Computed values

We ran RPBE on r2SCAN+rVV10 geometries on the short-circuited TiN(111)/wz-AlN(0001)/TiN(111) heterostructure with each electrode terminated by its Ti plane (8 cation planes thick, rock-salt TiN strained to fit the film, abrupt single-domain model, with 1 N added for each outermost cation at its top interface, polarized away from the top interface) (remark: the same calculation in HSE06 missed its lab check; an electrode reconstructed) and found that its n-type Schottky barrier with polarisation pointing away from the interface is 3.43 eV, its n-type SBH (polarization into the interface) is 2.31 eV, its p-type Schottky barrier with polarisation pointing away from the interface is 0.88 eV and its depth of the valence-band maximum below the electrode Fermi level (P toward the interface) is 1.99 eV.
When a ferroelectric Pca2_1 Hf$_{0.5}$Zr$_{0.5}$O$_{2}$(001) film sandwiched between W(110) electrodes under short-circuit conditions (8 cation planes thick, ordered alloy, bcc W strained to fit the film, abrupt single-domain model, polarization counted from cubic fluorite, with Mo in place of all the outermost cations and 1 O added for each outermost cation at its top interface, polarized away from the top interface) is calculated with PBEsol with a finer k-mesh on r2SCAN+rVV10 geometries (remark: the same calculation in HSE06 missed its lab check; sensitive to spin), the n-type Schottky barrier with polarisation pointing away from the interface is 1.90 eV, the n-type SBH (polarization into the interface) is 1.75 eV, the p-type Schottky barrier with polarisation pointing away from the interface is 2.17 eV and the depth of the valence-band maximum below the electrode Fermi level (P toward the interface) is 2.32 eV.
When a ferroelectric Pca2_1 HfO$_{2}$(001) film sandwiched between W(110) electrodes under short-circuit conditions (ferroelectric thickness 10 cation layers, mismatch strain applied to the bcc W metal, abrupt junctions, one domain, P referred to centrosymmetric cubic fluorite) is calculated with TASK on r2SCAN+rVV10 geometries (remark: the same calculation in HSE06 missed its lab check), the n-type Schottky barrier with polarisation pointing away from the interface is 2.34 eV, the n-type SBH (polarization into the interface) is 2.87 eV, the p-type Schottky barrier with polarisation pointing away from the interface is 3.50 eV and the depth of the valence-band maximum below the electrode Fermi level (P toward the interface) is 2.98 eV.
We ran RPBE on r2SCAN+rVV10 geometries on a HfN(110)/Pca2_1-Hf$_{0.5}$Zr$_{0.5}$O$_{2}$(001)/HfN(110) heterostructure under short-circuit boundary conditions (ordered alloy, 8 cation layers thick, HfN (NaCl structure) strained to the film's in-plane lattice, single-domain state, abrupt interfaces, polarization zero at cubic fluorite) (remark: the same calculation in HSE06 missed its lab check; the electrode is strained by up to 5.1%; a band edge may be pinned at the Fermi level; electrons in the film probably pin an interface's barrier) and found that its n-type Schottky barrier with polarisation pointing away from the interface is 0.71 eV, its n-type SBH (polarization into the interface) is 0.21 eV, its p-type Schottky barrier with polarisation pointing away from the interface is 3.41 eV and its depth of the valence-band maximum below the electrode Fermi level (P toward the interface) is 3.91 eV.
We ran TASK on r2SCAN+rVV10 geometries on a short-circuited capacitor of (100)-oriented tetragonal Hf$_{0.5}$Zr$_{0.5}$O$_{2}$ (space group P42/nmc) with (110)-oriented platinum electrodes (8 cation planes thick, ordered alloy, clamped to the polar phase's lattice, pseudocubic indices, fourfold axis in the plane along the polar phase's long axis, fcc Pt strained to fit the film, abrupt single-domain model) (remark: the same calculation in HSE06 missed its lab check; the electrode is strained by up to 5.7%; an electrode reconstructed) and found that its average electron Schottky barrier of the top and bottom interfaces is 2.58 eV and its (Φ$_{p}$,top + Φ$_{p}$,bottom)/2 is 2.90 eV.
We ran LDA on r2SCAN+rVV10 geometries on a shorted capacitor of polar (Pca21) Hf0.5Zr0.5O2 (001) between Ti-ended TiN(111) electrodes (8 cation planes thick, ordered alloy, rock-salt TiN strained to fit the film, single domain, polarization counted from cubic fluorite, with Sn in place of all the outermost cations at its top interface, polarized away from the top interface) (remark: the same calculation in HSE06 missed its lab check; an interface reacted; the film became distorted at an interface) and found that its n-type Schottky barrier with polarisation pointing away from the interface is 2.34 eV, its n-type SBH (polarization into the interface) is 0.49 eV, its p-type Schottky barrier with polarisation pointing away from the interface is 1.62 eV and its depth of the valence-band maximum below the electrode Fermi level (P toward the interface) is 3.48 eV.
When a short-circuited Mo(110)/wurtzite Al$_{0.67}$Sc$_{0.33}$N(0001)/Mo(110) capacitor (8 cation planes thick, ordered alloy with zigzag chains of the rarer cation, bcc Mo strained to fit the film, abrupt single-domain model, with Pt in place of the metal of the electrode's first plane at its top interface, polarized away from the top interface) is calculated with RPBE on r2SCAN+rVV10 geometries (remark: the same calculation in HSE06 missed its lab check; an electrode reconstructed), the n-type Schottky barrier with polarisation pointing away from the interface is 1.66 eV, the n-type SBH (polarization into the interface) is 1.17 eV, the p-type Schottky barrier with polarisation pointing away from the interface is 1.16 eV and the depth of the valence-band maximum below the electrode Fermi level (P toward the interface) is 1.64 eV.
We ran TASK on r2SCAN+rVV10 geometries on a shorted capacitor of tetragonal (P4mm) BaTiO$_{3}$ (001) on SrO-ended SrRuO$_{3}$(001) and under Ir(001) (17-cation-plane film with TiO$_{2}$ terminations, cubic-perovskite SrRuO$_{3}$ and fcc Ir matched to the film in-plane lattice, sharp interfaces, single domain, P pointing toward the bottom interface) (remark: the same calculation in HSE06 missed its lab check; sensitive to spin; a band edge is near the Fermi level in r2SCAN+rVV10, so carriers may spill into the film) and found that its n-type Schottky barrier with polarisation pointing away from the interface is 0.57 eV, its n-type SBH (polarization into the interface) is 0.27 eV, its p-type Schottky barrier with polarisation pointing away from the interface is 2.04 eV and its depth of the valence-band maximum below the electrode Fermi level (P toward the interface) is 2.35 eV.
When the short-circuited TiN(111)/wz-ZnO(0001)/TiN(111) heterostructure with each electrode terminated by its N plane (8 cation layers thick, rock-salt TiN strained to match the film, single domain) is calculated with HSE06 band edges on the r2SCAN+rVV10 line-up (remark: this method missed its lab check; an electrode reconstructed; an interface reacted), the n-type Schottky barrier with polarisation pointing away from the interface is 1.18 eV, the n-type SBH (polarization into the interface) is 0.87 eV, the p-type Schottky barrier with polarisation pointing away from the interface is 1.37 eV and the depth of the valence-band maximum below the electrode Fermi level (P toward the interface) is 1.69 eV.
We ran PBEsol with a finer k-mesh on r2SCAN+rVV10 geometries on a short-circuited Pd(110)/wurtzite Al$_{0.67}$Sc$_{0.33}$N(0001)/Pd(110) capacitor (thickness 8 cation planes, cation-ordered alloy (zigzag chains of the less abundant cation), fcc-Pd strained in plane to the ferroelectric, atomically sharp interfaces, monodomain) (remark: the same calculation in HSE06 missed its lab check; the electrode is strained by up to 5.6%; an electrode reconstructed) and found that its n-type Schottky barrier with polarisation pointing away from the interface is 1.85 eV, its n-type SBH (polarization into the interface) is 1.15 eV, its p-type Schottky barrier with polarisation pointing away from the interface is 0.70 eV and its depth of the valence-band maximum below the electrode Fermi level (P toward the interface) is 1.40 eV.
When a shorted capacitor of polar (Pca21) Hf0.5Zr0.5O2 (001) between Ta-ended TaN(111) electrodes (10 cation planes thick, ordered alloy, rock-salt TaN strained to fit the film, abrupt single-domain model, polarization counted from cubic fluorite) is calculated with HSE06 band edges on the r2SCAN+rVV10 line-up (remark: this method missed its lab check; an electrode reconstructed), the n-type Schottky barrier with polarisation pointing away from the interface is 1.46 eV, the n-type SBH (polarization into the interface) is 2.25 eV, the p-type Schottky barrier with polarisation pointing away from the interface is 4.31 eV and the depth of the valence-band maximum below the electrode Fermi level (P toward the interface) is 3.52 eV.
When tetragonal (P4mm) PbTiO$_{3}$(001) sandwiched between short-circuited Cr(001) electrodes (16 cation planes thick, ending in TiO2 below and PbO above, bcc Cr strained to fit the film, abrupt single-domain model, polarized away from the top interface) is calculated with LDA on r2SCAN+rVV10 geometries (remark: the same calculation in HSE06 missed its lab check; sensitive to the k-mesh; carriers spilled into the film in r2SCAN+rVV10, so barriers and fields reflect a pinned band edge, not the interface), the n-type Schottky barrier with polarisation pointing away from the interface is -0.11 eV, the n-type SBH (polarization into the interface) is -0.21 eV, the p-type Schottky barrier with polarisation pointing away from the interface is 1.73 eV and the depth of the valence-band maximum below the electrode Fermi level (P toward the interface) is 1.82 eV.
We ran TASK on r2SCAN+rVV10 geometries on a short-circuited Pt(111)/wurtzite AlN(0001)/Pt(111) capacitor (8 cation planes thick, fcc Pt strained to fit the film, abrupt single-domain model, with 1/3 N removed for each outermost cation at its top interface, polarized away from the top interface) (remark: the same calculation in HSE06 missed its lab check; an electrode reconstructed) and found that its n-type Schottky barrier with polarisation pointing away from the interface is 3.72 eV, its n-type SBH (polarization into the interface) is 4.32 eV, its p-type Schottky barrier with polarisation pointing away from the interface is 2.30 eV and its depth of the valence-band maximum below the electrode Fermi level (P toward the interface) is 1.70 eV.
When tetragonal (P4mm) PbTiO$_{3}$(001) sandwiched between short-circuited Al(001) electrodes (16 cation planes thick, ending in TiO$_{2}$ below and PbO above, fcc Al strained to fit the film, abrupt single-domain model, polarized away from the top interface) is calculated with PBEsol on r2SCAN+rVV10 geometries (remark: the same calculation in HSE06 missed its lab check; an electrode reconstructed; sensitive to the k-mesh; carriers spilled into the film in r2SCAN+rVV10, so barriers and fields reflect a pinned band edge, not the interface), the n-type Schottky barrier with polarisation pointing away from the interface is 0.20 eV, the n-type SBH (polarization into the interface) is -0.53 eV, the p-type Schottky barrier with polarisation pointing away from the interface is 1.40 eV and the depth of the valence-band maximum below the electrode Fermi level (P toward the interface) is 2.14 eV.
When a polar o-phase (Pca21) Hf$_{0.5}$Zr$_{0.5}$O$_{2}$ (111) layer between two grounded Ir (111) contacts (6 cation planes thick, ordered alloy, fcc Ir strained to fit the film, abrupt single-domain model, polarization counted from cubic fluorite, with 1/2 N added for each outermost cation at its top interface, polarized toward the top interface) is calculated with PBEsol with a finer k-mesh on r2SCAN+rVV10 geometries (remark: the same calculation in HSE06 missed its lab check), the n-type Schottky barrier with polarisation pointing away from the interface is 1.85 eV, the n-type SBH (polarization into the interface) is 1.99 eV, the p-type Schottky barrier with polarisation pointing away from the interface is 2.17 eV and the depth of the valence-band maximum below the electrode Fermi level (P toward the interface) is 2.04 eV.
When a shorted capacitor of polar (Pca21) Hf0.5Zr0.5O2 (001) on Ti-ended TiN(111) and under W(110) (8 cation planes thick, ordered alloy, rock-salt TiN and bcc W strained to fit the film, abrupt single-domain model, polarization counted from cubic fluorite, polarized away from the top interface) is calculated with PBEsol with a finer k-mesh on r2SCAN+rVV10 geometries (remark: the same calculation in HSE06 missed its lab check; the film became distorted at an interface), the n-type SBH (polarization into the interface) is 0.30 eV.
When tetragonal (P4mm) KNbO$_{3}$(001) sandwiched between short-circuited Pt(001) electrodes (film: 16 cation layers, terminations: NbO$_{2}$ (bottom) and KO (top), electrodes: fcc Pt strained to the film, model: abrupt single-domain, polarization: up, spontaneously reversed from down) is calculated with PBEsol on r2SCAN+rVV10 geometries (remark: the same calculation in HSE06 missed its lab check; a band edge is near the Fermi level in r2SCAN+rVV10, so carriers may spill into the film), the n-type Schottky barrier with polarisation pointing away from the interface is -0.08 eV, the n-type SBH (polarization into the interface) is -0.07 eV, the p-type Schottky barrier with polarisation pointing away from the interface is 1.63 eV and the depth of the valence-band maximum below the electrode Fermi level (P toward the interface) is 1.62 eV.
When tetragonal (P4mm) PbZr$_{0.5}$Ti$_{0.5}$O$_{3}$(001) sandwiched between short-circuited Rh(001) electrodes (17 metal-cation planes, (Zr,Ti)O$_{2}$-ended, ordered alloy, fcc Rh coherently strained to the film, abrupt and single-domain) is calculated with HSE06 band edges on the r2SCAN+rVV10 line-up (remark: this method missed its lab check; the electrode is strained by up to 6.0%), the n-type Schottky barrier with polarisation pointing away from the interface is 1.74 eV, the n-type SBH (polarization into the interface) is 0.76 eV, the p-type Schottky barrier with polarisation pointing away from the interface is 1.80 eV and the depth of the valence-band maximum below the electrode Fermi level (P toward the interface) is 2.78 eV.
When a wurtzite AlN(0001) thin film sandwiched between TaC(110) electrodes under short-circuit conditions (8 cation layers thick, rock-salt TaC strained to match the film, abrupt interfaces, single domain) is calculated with PBEsol on r2SCAN+rVV10 geometries (remark: the same calculation in HSE06 missed its lab check; an electrode reconstructed), the n-type Schottky barrier with polarisation pointing away from the interface is 2.23 eV, the n-type SBH (polarization into the interface) is 2.14 eV, the p-type Schottky barrier with polarisation pointing away from the interface is 1.99 eV and the depth of the valence-band maximum below the electrode Fermi level (P toward the interface) is 2.08 eV.
When a shorted capacitor of wurtzite Al0.67Sc0.33N (0001) between Ti-ended TiN(111) electrodes (8 cation planes thick, ordered alloy with zigzag chains of the rarer cation, rock-salt TiN strained to fit the film, abrupt single-domain model, with 1 N removed and 1 O added for each outermost cation at its top interface, polarized away from the top interface) is calculated with r2SCAN+rVV10 (remark: the same calculation in HSE06 missed its lab check; the electrode is strained by up to 5.6%), the n-type Schottky barrier with polarisation pointing away from the interface is 1.08 eV, the n-type SBH (polarization into the interface) is 1.77 eV, the p-type Schottky barrier with polarisation pointing away from the interface is 2.32 eV and the depth of the valence-band maximum below the electrode Fermi level (P toward the interface) is 1.63 eV.
When the short-circuited IrAl(001)/wz-Ga$_{0.67}$Sc$_{0.33}$N(0001)/IrAl(001) heterostructure with each electrode terminated by its Al plane (8 cation monolayers, alloy ordered with zigzag chains of the minor cation, misfit taken up by straining the CsCl-type IrAl, atomically abrupt interfaces, no domain walls) is calculated with spin-polarized r2SCAN+rVV10 on geometries relaxed without spin (remark: the same calculation in HSE06 missed its lab check), the n-type Schottky barrier with polarisation pointing away from the interface is 0.71 eV, the n-type SBH (polarization into the interface) is 1.93 eV, the p-type Schottky barrier with polarisation pointing away from the interface is 2.78 eV and the depth of the valence-band maximum below the electrode Fermi level (P toward the interface) is 1.56 eV.
We ran PBEsol with a finer k-mesh on r2SCAN+rVV10 geometries on a ferroelectric Pca2_1 ZrO$_{2}$(001) film sandwiched between Mo(110) electrodes under short-circuit conditions (8 cation planes thick, bcc Mo strained to fit the film, abrupt single-domain model, polarization counted from cubic fluorite, with 1 O added for each outermost cation at its top interface, polarized away from the top interface) (remark: the same calculation in HSE06 missed its lab check) and found that its n-type Schottky barrier with polarisation pointing away from the interface is 1.38 eV, its n-type SBH (polarization into the interface) is 1.19 eV, its p-type Schottky barrier with polarisation pointing away from the interface is 2.46 eV and its depth of the valence-band maximum below the electrode Fermi level (P toward the interface) is 2.65 eV.
We ran HSE06 band edges on the r2SCAN+rVV10 line-up on a ferroelectric Pca2_1 ZrO$_{2}$(111) film sandwiched between Ru(0001) electrodes under short-circuit conditions (6 cation planes thick, hcp Ru strained to fit the film, abrupt single-domain model, polarization counted from cubic fluorite, with 1/2 N added for each outermost cation at its top interface, polarized toward the top interface) (remark: this method missed its lab check) and found that its n-type Schottky barrier with polarisation pointing away from the interface is 2.10 eV, its n-type SBH (polarization into the interface) is 2.45 eV, its p-type Schottky barrier with polarisation pointing away from the interface is 3.43 eV and its depth of the valence-band maximum below the electrode Fermi level (P toward the interface) is 3.08 eV.
When a ferroelectric Pca2_1 HfO$_{2}$(001) film sandwiched between Cr(110) electrodes under short-circuit conditions (ferroelectric thickness 8 cation layers, mismatch strain applied to the bcc Cr metal, abrupt junctions, one domain, P referred to centrosymmetric cubic fluorite) is calculated with PBEsol on r2SCAN+rVV10 geometries (remark: the same calculation in HSE06 missed its lab check; the electrode is strained by up to 5.4%; sensitive to spin), the n-type Schottky barrier with polarisation pointing away from the interface is 1.41 eV, the n-type SBH (polarization into the interface) is 1.57 eV, the p-type Schottky barrier with polarisation pointing away from the interface is 2.98 eV and the depth of the valence-band maximum below the electrode Fermi level (P toward the interface) is 2.82 eV.